First-principles data

Task: estimate the HSE06 hybrid DFT result for rhombohedral La3YO6 (R-3).
Answer: calculated band gap 5.4 eV

Q: What does r2SCAN+rVV10 give for the (023) surface plane of orthorhombic Ho4InS2 (Cmcm)?
A: The electron work function is 3.3 eV.

Q: What does r2SCAN meta-GGA give for CaMgPd (Pnma)?
A: The bulk elastic modulus is 55 GPa.

Q: What does GGA-PBEsol give for orthorhombic NbCoAl (Cmcm)?
A: The net spin moment is 0.0 Bohr magnetons per atom.

Task: estimate the r2SCAN meta-GGA result for LiSbTeO6 (P-31c).
Answer: calculated density 5.32 g/cc, energy above the lowest-energy combination of other phases 0 meV per atom and cohesive energy 4.05 eV per atom

Q: What does r2SCAN+rVV10 give for CdZn2Te3 (Cc)?
A: The formation energy per atom is -0.5 eV per atom.

Q: What does r2SCAN meta-GGA give for the (201) surface plane of monoclinic Sc2Mn3Al (C2)?
A: The electron work function is 3.4 eV.

Q: What does HSEsol give for monoclinic PbZrO4 (P2/c)?
A: The calculated band gap is 3.6 eV.